When an ordered monolayer of the carboxylic acid C9H18O2 (R-COOH → RCOO* + ½ H2, R = octyl) on bare (111)-oriented nickel surface (Γ = 4.81 molecules nm⁻², 1/cell) is calculated with rev-vdW-DF2 (remark: this kind of calculation missed its lab check), the molecular layer thickness, taken as the vertical distance from the uncoated surface's top atom to the layer's top atom, H not counted is 11.6 Å.
When vacancy-mediated Ge diffusion in TiC (titanium carbide) (Fm-3m, #225) (replacing carbon, with a carbon-site vacancy as its partner) is calculated with optB86b-vdW on r2SCAN geometries (remark: the same calculation in r2SCAN missed its lab check), the activation energy of diffusion at a fixed vacancy concentration is 2.57 eV.